Simulation summary

ordered WGe₀.₅Si₁.₅ in #38, under biaxial strain of -2.25% in the (001) plane | DFT-PBE | calculated band gap 0.0 eV